Q: What does r2SCAN give for Ag2ZnSiO4 (I-4)?
A: The optical transition energy (median) is 8.374 eV.